Simulation summary

gaseous PbBr2 (name: lead dibromide) was studied in G0W0@ωB97X-D3(BJ)//ωB97X-D3(BJ) (remark: not checked against measurements), where its IE of occupied level 2, numbered from the top with degenerate levels merged equals 10.1 eV, its IE of occupied level 3, numbered from the top with degenerate levels merged equals 10.3 eV, its IE of occupied level 4, numbered from the top with degenerate levels merged equals 10.8 eV, its IE of occupied level 5, numbered from the top with degenerate levels merged equals 11.1 eV, its IE of occupied level 6, numbered from the top with degenerate levels merged equals 11.7 eV and its IE of occupied level 7, numbered from the top with degenerate levels merged equals 16.7 eV.
gaseous MgH(OMe) (name: hydrido(methoxo)magnesium) was studied in G0W0@ωB97X-D3(BJ)//ωB97X-D3(BJ) (remark: not checked against measurements), where its IE of occupied level 2, numbered from the top with degenerate levels merged equals 10.7 eV, its IE of occupied level 3, numbered from the top with degenerate levels merged equals 14.9 eV, its IE of occupied level 4, numbered from the top with degenerate levels merged equals 14.9 eV, its IE of occupied level 5, numbered from the top with degenerate levels merged equals 21.5 eV and its IE of occupied level 6, numbered from the top with degenerate levels merged equals 29.5 eV.
gaseous InF2Br (name: bromodifluoroindium) was studied in G0W0@ωB97X-D3(BJ)//ωB97X-D3(BJ) (remark: not checked against measurements), where its IE of occupied level 2, numbered from the top with degenerate levels merged equals 13.0 eV, its IE of occupied level 3, numbered from the top with degenerate levels merged equals 14.1 eV, its IE of occupied level 4, numbered from the top with degenerate levels merged equals 14.6 eV, its IE of occupied level 5, numbered from the top with degenerate levels merged equals 14.6 eV, its IE of occupied level 6, numbered from the top with degenerate levels merged equals 16.3 eV and its IE of occupied level 7, numbered from the top with degenerate levels merged equals 24.7 eV.
gaseous Te(SiH3)2 (name: bis(silyl)tellurium) was studied in G0W0@ωB97X-D3(BJ)//ωB97X-D3(BJ) (remark: not checked against measurements), where its IE of occupied level 2, numbered from the top with degenerate levels merged equals 10.3 eV, its IE of occupied level 3, numbered from the top with degenerate levels merged equals 10.8 eV, its IE of occupied level 4, numbered from the top with degenerate levels merged equals 12.7 eV, its IE of occupied level 5, numbered from the top with degenerate levels merged equals 13.2 eV, its IE of occupied level 6, numbered from the top with degenerate levels merged equals 17.1 eV and its IE of occupied level 7, numbered from the top with degenerate levels merged equals 18.1 eV.
gaseous SnMe3(OH) (name: hydroxotrimethyltin) was studied in G0W0@ωB97X-D3(BJ)//ωB97X-D3(BJ) (remark: not checked against measurements), where its IE of occupied level 2, numbered from the top with degenerate levels merged equals 10.4 eV, its IE of occupied level 3, numbered from the top with degenerate levels merged equals 11.4 eV, its IE of occupied level 4, numbered from the top with degenerate levels merged equals 14.0 eV, its IE of occupied level 5, numbered from the top with degenerate levels merged equals 14.1 eV, its IE of occupied level 6, numbered from the top with degenerate levels merged equals 14.3 eV and its IE of occupied level 7, numbered from the top with degenerate levels merged equals 14.6 eV.
Within G0W0@ωB97X-D3(BJ)//ωB97X-D3(BJ), gaseous MgClI (name: chloroiodomagnesium) (remark: not checked against measurements) is found to have an IE of occupied level 2, numbered from the top with degenerate levels merged of 11.3 eV, an IE of occupied level 3, numbered from the top with degenerate levels merged of 11.8 eV, an IE of occupied level 4, numbered from the top with degenerate levels merged of 13.0 eV, an IE of occupied level 5, numbered from the top with degenerate levels merged of 20.9 eV and an IE of occupied level 6, numbered from the top with degenerate levels merged of 24.3 eV.
gaseous GaMe2(NHMe) (name: dimethyl(methylamido)gallium) was studied in G0W0@ωB97X-D3(BJ)//ωB97X-D3(BJ) (remark: not checked against measurements), where its IE of occupied level 2, numbered from the top with degenerate levels merged equals 10.0 eV, its IE of occupied level 3, numbered from the top with degenerate levels merged equals 10.9 eV, its IE of occupied level 4, numbered from the top with degenerate levels merged equals 13.2 eV, its IE of occupied level 5, numbered from the top with degenerate levels merged equals 13.8 eV, its IE of occupied level 6, numbered from the top with degenerate levels merged equals 14.5 eV and its IE of occupied level 7, numbered from the top with degenerate levels merged equals 14.5 eV.
Within G0W0@ωB97X-D3(BJ)//ωB97X-D3(BJ), gaseous GaCl2(NEtMe) (name: dichloro(ethylmethylamido)gallium) (remark: not checked against measurements) is found to have an IE of occupied level 2, numbered from the top with degenerate levels merged of 11.7 eV, an IE of occupied level 3, numbered from the top with degenerate levels merged of 11.8 eV, an IE of occupied level 4, numbered from the top with degenerate levels merged of 12.4 eV, an IE of occupied level 5, numbered from the top with degenerate levels merged of 12.4 eV, an IE of occupied level 6, numbered from the top with degenerate levels merged of 12.9 eV and an IE of occupied level 7, numbered from the top with degenerate levels merged of 13.0 eV.
gaseous Al(OAc) (name: (acetato)aluminium) was studied in G0W0@ωB97X-D3(BJ)//ωB97X-D3(BJ) (remark: not checked against measurements), where its IE of occupied level 2, numbered from the top with degenerate levels merged equals 11.9 eV, its IE of occupied level 3, numbered from the top with degenerate levels merged equals 13.5 eV, its IE of occupied level 4, numbered from the top with degenerate levels merged equals 14.5 eV, its IE of occupied level 5, numbered from the top with degenerate levels merged equals 15.0 eV, its IE of occupied level 6, numbered from the top with degenerate levels merged equals 16.7 eV and its IE of occupied level 7, numbered from the top with degenerate levels merged equals 17.0 eV.
Within G0W0@ωB97X-D3(BJ)//ωB97X-D3(BJ), gaseous SnCl4(thf) (name: tetrachloro(tetrahydrofuran)tin) (remark: not checked against measurements) is found to have an IE of occupied level 2, numbered from the top with degenerate levels merged of 11.3 eV, an IE of occupied level 3, numbered from the top with degenerate levels merged of 11.6 eV, an IE of occupied level 4, numbered from the top with degenerate levels merged of 12.0 eV, an IE of occupied level 5, numbered from the top with degenerate levels merged of 12.1 eV, an IE of occupied level 6, numbered from the top with degenerate levels merged of 12.5 eV and an IE of occupied level 7, numbered from the top with degenerate levels merged of 13.1 eV.
Within G0W0@ωB97X-D3(BJ)//ωB97X-D3(BJ), gaseous GaMe3 (name: trimethylgallium (TMGa)) (remark: not checked against measurements) is found to have an IE of occupied level 2, numbered from the top with degenerate levels merged of 13.6 eV, an IE of occupied level 3, numbered from the top with degenerate levels merged of 13.9 eV, an IE of occupied level 4, numbered from the top with degenerate levels merged of 21.6 eV, an IE of occupied level 5, numbered from the top with degenerate levels merged of 22.1 eV and an IE of occupied level 6, numbered from the top with degenerate levels merged of 25.4 eV.
gaseous SbH2(SiMe3) (name: dihydrido(trimethylsilyl)antimony) was studied in G0W0@ωB97X-D3(BJ)//ωB97X-D3(BJ) (remark: not checked against measurements), where its IE of occupied level 2, numbered from the top with degenerate levels merged equals 10.2 eV, its IE of occupied level 3, numbered from the top with degenerate levels merged equals 11.1 eV, its IE of occupied level 4, numbered from the top with degenerate levels merged equals 11.9 eV, its IE of occupied level 5, numbered from the top with degenerate levels merged equals 13.8 eV, its IE of occupied level 6, numbered from the top with degenerate levels merged equals 14.0 eV and its IE of occupied level 7, numbered from the top with degenerate levels merged equals 14.5 eV.
gaseous BaO (name: barium monoxide) was studied in G0W0@ωB97X-D3(BJ)//ωB97X-D3(BJ) (remark: not checked against measurements), where its IE of occupied level 2, numbered from the top with degenerate levels merged equals 6.2 eV and its IE of occupied level 3, numbered from the top with degenerate levels merged equals 21.1 eV.